Simulation summary

MoO2Cl2 adsorbed on Mo(110) precovered with 3.6 CH3 per nm², 1.12 nm² cell | RPBE//rev-vdW-DF2 (remark: the same calculation in rev-vdW-DF2 missed its lab check on clean surfaces; it may split as it lands) | adsorption energy penalty vs. the clean surface (positive = weaker binding): 0.25 eV